Calculated properties

Compound	Method	Remark	Result
CdTe(110) on top of InGaSb2(100) [zincblende (110)]	r2SCAN+rVV10 with HSE06 band edges	-	band offset VBM(CdTe) − VBM(InGaSb2) -0.866 eV; band offset CBM(CdTe) − CBM(InGaSb2) 0.313 eV
P-421m BaSe3(100) on P4mm BaTiO3(110)	r2SCAN+rVV10 with HSE06 band edges	-	band offset VBM(BaSe3) − VBM(BaTiO3) 1.87 eV; band offset CBM(BaSe3) − CBM(BaTiO3) 0.447 eV
I4/mmm SnF4(001) on I4/mmm Ca4Bi2O(001)	r2SCAN+rVV10 with HSE06 band edges	-	band offset VBM(SnF4) − VBM(Ca4Bi2O) -5.71 eV; band offset CBM(SnF4) − CBM(Ca4Bi2O) -1.09 eV
Ba3P4(010) on top of KErS2(0001), fit 2	r2SCAN+rVV10 with HSE06 band edges	4f levels left out	band offset VBM(Ba3P4) − VBM(KErS2) 1.33 eV; band offset CBM(Ba3P4) − CBM(KErS2) -0.801 eV
BeO(10-10) on top of K2PdCl6(111)	r2SCAN+rVV10 with HSE06 band edges	-	band offset VBM(BeO) − VBM(K2PdCl6) -0.517 eV; band offset CBM(BeO) − CBM(K2PdCl6) 6.94 eV
Mg2V2O7(001) on top of LiI(110)	r2SCAN+rVV10 with HSE06 band edges	-	band offset VBM(Mg2V2O7) − VBM(LiI) -2.87 eV; band offset CBM(Mg2V2O7) − CBM(LiI) -3.61 eV
K2PdCl6(100) on top of BeSiN2(010)	r2SCAN+rVV10 with HSE06 band edges	-	band offset VBM(K2PdCl6) − VBM(BeSiN2) -0.594 eV; band offset CBM(K2PdCl6) − CBM(BeSiN2) -4.96 eV
Ga2AsP(100) [zincblende (110)] on top of AlGaAs2(100) [zincblende (110)]	r2SCAN+rVV10 with HSE06 band edges	-	band offset VBM(Ga2AsP) − VBM(AlGaAs2) 0.0750 eV; band offset CBM(Ga2AsP) − CBM(AlGaAs2) 0.0848 eV